The W_Hf–Sr_Hf center in monoclinic hafnia (P21/c) (charge 0, atom: Sr with 7 O at 2.27 to 2.49 Å, part of the defect) was studied in PBEsol ΔSCF on r2SCAN geometries (remark: such values missed their lab check, which had only other elements), where its Sr 3d XPS chemical shift vs. Sr on the Hf site (q = -2) equals 0.62 eV. Within PBEsol ΔSCF on r2SCAN geometries, the Sr_La–F_O center in rhombohedral LAO (charge 0, atom: Sr with 1 F at 2.54 Å, 11 O at 2.61 to 2.83 Å and 2 Al at 3.22 Å, part of the defect) (remark: such values missed their lab check, which had only other elements) is found to have a Sr 3d XPS chemical shift vs. Sr on the La site (q = -1) of 0.28 eV. Within r2SCAN ΔSCF, the Sr_Zr–Cl_O center in monoclinic zirconium dioxide (P21/c) (charge +3, on the O site with 3 Zr at 2.05 to 2.16 Å, atom: Sr with 7 O at 2.24 to 2.82 Å and 1 Cl at 3.09 Å, part of the defect) (remark: such values missed their lab check, which had only other elements) is found to have a Sr 3d XPS chemical shift vs. Sr on the Zr site (q = -2) of 2.39 eV, a Sr 3d initial-state CLS vs. Sr_Zr (q = -2) of 2.34 eV and a final-state component of the Sr 3d CLS (vs. Sr_Zr with q = -2) of 0.05 eV.